Calculated properties

| crystal | symmetry | system | method | remark | result |
|---|---|---|---|---|---|
| MoO2I2* + BH2* → MoO2I* + BH2I* on Mo(111) | - | - | rev-vdW-DF2 | this method puts whole depositions too far uphill; a bond is so stretched that an adsorbate may be little more than its pieces; a pose with a barely broken bond is lower | surface reaction energy ΔE, each adsorbate in its own cell 3.68 eV |
| hydrolysis of the Si-Si bond in Si(SiH3)F2-SiH3 (a cluster model of silicon) in aqueous solution | - | extra explicit H2O: 2, medium: pure water, mechanism: associative | ωB97M-V/C-PCM//B3LYP-D4 | this method missed its lab check; the change with temperature is unreliable | per-bond log10 TST rate (rate in s⁻¹) in water alone at T = 80 °C -4.0; per-bond log10 TST rate (rate in s⁻¹) in water alone at T = 160 °C -2.5 |
| Ga dangling bond (backed by three N) with added SH near the interface of Al2SiO5 on GaN(0001) | - | Al2SiO5/GaN interface 1, gallium-polar (0001) orientation of the GaN, 0.8 Å into the GaN | HISS | one site in one model; shallow levels aren't counted; a lower structure may be missing; the passivant also bonds to other atoms; a nearby site is lower; a lower state of another sort isn't counted; includes a wider rearrangement of the stack; its depth differs with its charge | q(E_F = E_VBM), GaN 2 e; q (E_F at GaN CBM) 0.00 e |
| bare hexagonal La2O3(0001) surface | - | C atom (bonded to 3 H and Si; one of 3 alike) of intact adsorbed SiMe3Cl, areal coverage of 0.83 per square nanometer | r2SCAN ΔSCF on r2SCAN+rVV10 geometries | not checked against measurements; at best metastable, as a reacted form is lower; a little less sure, as it converged slowly | ΔE_B(C 1s) relative to C bound to one Si and 3 H in gaseous (CH3)3SiCl -0.80 eV; final-state component of the C 1s XPS shift relative to C with 3 H and Si neighbors in gaseous chlorotrimethylsilane -1.20 eV |
| bare monoclinic ZrO2(-111) | - | C atom (in C5H7O2; bonded to O and 2 C; one of 2 alike) of reacted acetylacetone (enol) (split into C5H7O2 (on Zr) and H (on O)), coverage 0.75 per nm² | r2SCAN ΔSCF on r2SCAN+rVV10 geometries | not checked against measurements; other products may be lower | core-level C 1s binding-energy shift relative to C bonded to O and 2 C in gaseous Hacac, C-O 1.25 Å, C-C 1.43 to 1.50 Å -0.72 eV; initial-state part of the C 1s shift (relative to C bonded to O and 2 C in gaseous Hacac, C-O 1.25 Å, C-C 1.43 to 1.50 Å) 0.70 eV; final-state (screening) part of the C 1s shift (relative to C bonded to O and 2 C in gaseous Hacac, C-O 1.25 Å, C-C 1.43 to 1.50 Å) -1.42 eV |
| [TiO(C2H4NO2)(OH)3(H2O)]2- + C2H5NO2 = [TiO(C2H4NO2)2(OH)2]2- + 2 H2O (aqueous) | - | ligand, in any protonation state: glycinate | ωB97M-V/C-PCM//B3LYP-D4 with no outer waters | not checked against measurements, and ωB97M-V/SMD's mean absolute error on binding constants is 9.3 log units | log K value for the reaction at 25 °C 12.2 |
| Ni2Si | Pnma | point defect Mn_Ni, most favorable crystallographically distinct site | PBEsol on r2SCAN geometries | not checked against measurements | defect formation energy of dissolved Mn, chemical potentials fixed by bulk Mn and bulk Ni 0.80 eV |
| gaseous Cr(C6H6) | - | name: (benzene)chromium | ωB97M-V without VV10//ωB97X-D3(BJ) | not checked against measurements | mean static electronic polarizability ⟨α⟩ 21.4 Å³ |
| adsorption structure of GeCl4 on bare, non-hydroxylated m-HfO2(-111) | - | not dissociated, surface concentration 0.76E14 cm-2 | r2SCAN+rVV10 | at best metastable, as a reacted form is lower in r2SCAN+rVV10 | Bader charge on the adsorbate (net, positive for electron loss) -0.16 e; adsorption-induced change in vacuum level, ΔE_vac 0.47 eV |
| Ru replacing Ni at the coincidence heterointerface of NiAl(110) and the Ta-terminated (0001) face of WC-prototype TaN | - | substitution at the most compressed Ni site, coverage one solute per 1.51 nm², 13 and 20 surface cells matched, relative rotation 16.1°, TaN strained 1.5% and -0.6% | DFT (r2SCAN) | not checked against measurements; an idealized interface, with no sites tried inside the TaN | impurity segregation energy with respect to a substitutional lattice site in bulk NiAl (negative if bound) 0.02 eV |
| cyclo[CH2CH2CHCHCH2CHCHCH](ads) → cyclo[CH2CHCHCH2CHCHCHCH](ads) + H(ads) over Al/Cu-terminated θ-CuAl2(101) | - | - | optB88-vdW//rev-vdW-DF2 | not checked against measurements; the surface itself rearranges | surface reaction energy ΔE, each adsorbate in its own cell 0.39 eV |
| Ta2AlC | P63/mmc | Si migration by the vacancy mechanism, on Al's site, paired with a vacancy of Al | RPBE on r2SCAN geometries | the same calculation in r2SCAN missed its lab check; diffusion in real samples may be far faster | diffusion activation energy at the equilibrium vacancy concentration, bulk Al reference 3.22 eV |